Calculated properties

hydroxylated α-cristobalite SiO<sub>2</sub>(101) (single silanols, 4.9 OH/nm²), reaction La-O-H* + AlMe3 → La-O-AlMe2* + CH4 (next cycle's ligand exchange; following O-H* + LaCp3 → O-La(C5H5)2* + CpH and then O-La(C5H5)2* + H2O → O-La(C5H5)(OH)* + CpH and then O-La(C5H5)(OH)* + H2O → O-La(OH)2* + CpH; the grafted La is bonded to two O and two OH of the surface), in-plane supercell area of 1.63 nm² by RPBE//r2SCAN+rVV10 (remark: not checked against measurements; the starting surface has a lower form) -> pre-reaction adsorption energy (negative = energetically favorable) -0.70 eV, reaction energy with reactants and products at infinite separation -1.31 eV, ΔE<sub>rxn</sub> (separated reactants → separated products, best site found) -1.40 eV, ΔE<sub>rxn</sub> from separated reactants to products still adsorbed on the surface -1.26 eV, desorption energy of the gaseous byproduct -0.05 eV